Formula & Symmetry & Case & Theory & Closest germanium–tellurium distance, charge state -1 [Å] & Distance of the Ge atom from the lattice site, charge -1 [Å] \\
\hline
BiSbTe3 & P2/m, no. 10 & germanium at the bismuth position, ordered phase of the alloy & DD-RSH-CAM & 2.87 & 0.02 \\